DFT results

crystal	system	theory	remark	result
polar orthorhombic (Pca21) HfO2 with Ce on 6.25% of the cation sites	(111) film at +3% biaxial strain, one quasi-random Hf30Ce2O64 cell, uniform polarization reversal with oxygen crossing the cation planes, through Pbcm	r2SCAN meta-GGA	not checked against measurements	polarization switching barrier 196.6 meV per formula unit; E_reversed − E_initial (dopants fixed in place) -9.8 meV per formula unit; c-axis spontaneous polarization, half the polarization change on switching 79.2 μC/cm²
w-Ga0.75Sc0.25N:Al with Al at 8.33% of cation sites	σ = 0, Ga32Sc12Al4N48 SQS (one configuration), lowest path found for P reversal of 48 f.u., no constraint on the path	HSE06 on r2SCAN+rVV10 geometries	not checked against measurements	polarization switching barrier 85.0 meV per formula unit
wurtzite GaN with B on 2.08% of the cation sites	stress-free, one quasi-random Ga47BN48 cell, lowest unconstrained path found for polarization reversal in 48 formula units	DFT-LDA	not checked against measurements	polarization switching barrier 120.8 meV per formula unit
Ce-doped o-ZrO2 (Pca2₁) at 12.5% cation substitution with clustered dopants	free of stress, Zr28Ce4O64 per cell, coherent 180° polarization switching through the tetragonal (t) phase	DFT (PBEsol)	not checked against measurements	polarization switching barrier 19.5 meV per formula unit; E_reversed − E_initial (dopants fixed in place) 0.0 meV per formula unit; c-axis spontaneous polarization, half the polarization change on switching 47.3 μC/cm²
wurtzite AlN alloyed with Li and V at 4.17% and 4.17% of the cation sites, respectively	stress-free, single Al44Li2V2N48 special quasirandom structure, collective polarization reversal through the hexagonal-BN-like intermediate	DFT (PBEsol)	not checked against measurements	polarization switching barrier 138.4 meV per formula unit; E_reversed − E_initial (dopants fixed in place) 4.6 meV per formula unit; c-axis spontaneous polarization, half the polarization change on switching 132.5 μC/cm²
polar orthorhombic ZrO2 (space group 29) with cation-site Sc at 6.25% and compensating O vacancies on 1.56% of the O sublattice	film orientation (111), biaxial strain -1%, one Zr30Sc2O63 SQS, switching path: uniform, via tetragonal	DFT (PBEsol)	not checked against measurements; probably an upper bound	polarization switching barrier 28.1 meV per formula unit
polar orthorhombic (Pca21) ZrO2 with Lu on 6.25% of the cation sites and compensating vacancies on 1.56% of the O sites	stress-free, one quasi-random Zr30Lu2O63 cell, lowest unconstrained path found for polarization reversal in 32 formula units	r2SCAN+rVV10	not checked against measurements	polarization switching barrier 27.0 meV per formula unit
La–Y co-doped polar o-phase Hf0.5Zr0.5O2 (Pca2_1) with La on 3.12% and Y on 3.12% of cation sites, compensated by vacancies on 1.56% of O sites	0 GPa, one Hf15Zr15LaYO63 quasirandom supercell, spatially uniform +P to −P switching, tetragonal pathway	DFT (PBEsol)	not checked against measurements	polarization switching barrier 51.1 meV per formula unit; E_reversed − E_initial (dopants fixed in place) 26.7 meV per formula unit; c-axis spontaneous polarization, half the polarization change on switching 48.5 μC/cm²